We ran r2SCAN+rVV10 on the band of the bend of OH bonded to Ga and In (mixed with the bend of OH bonded to two Zn; the 3rd highest in wavenumber of 4 such; one mode per cell) at the reacting site before the step O-H* + O-WF5* → (O)2WF4* + HF (earlier: WF6 binds at O-H and loses F as HF) on a-InGaZnO4 with 6.9 surface OH sites per nm² (simulation cell of 1.2 nm²) (remark: one small patch, and a learned potential made the glass) and found that its proportion of the band due to the named motion is 75 %.

We ran LAK on r2SCAN geometries on an O atom (bonded to 2 In and 2 Ga; 2.94 Å from the defect) at interstitial H (charge -1; as a hydroxyl; nearest metals Ga at 2.3 Å, Ga at 2.7 Å, Ga at 2.7 Å, Ga at 2.7 Å and In at 2.8 Å) in amorphous indium-gallium oxide (1:5 In:Ga) (remark: such values missed their lab check; a learned potential made the glass; metals trap two of the electrons, and in HSE06 such forms are almost never as stable as charge +1; includes a lasting rearrangement of the glass) and found that its C_Q (e²qQ/h) of ¹⁷O is 1.41 MHz.

We ran r2SCAN+rVV10 on rescaled r2SCAN geometries on S trapped at a vacancy in Ru (P63/mmc) (remark: not checked against measurements; the small cell strains the interstitial, raising its energy) and found that its log10 of the vacancy concentration per host atom required to trap 50% of the S at 100 °C is -71.8, its log10 of the vacancy concentration per host atom required to trap 50% of the S at 400 °C is -40.7 and its log10 of the vacancy concentration per host atom required to trap 50% of the S at 800 °C is -26.3.

We ran PBEsol on r2SCAN geometries on Ta-site Ga in amorphous Ta50N32O18 (mean value over the sites sampled) (remark: not checked against measurements; a learned potential made the glass; other atoms move most in some hops; some hops don't start from their lowest state; some hops end in hardly any well; sites were chosen for an easy hop of the host's atom) and found that its activation barrier for a jump into an adjacent vacant Ta site is 0.70 eV.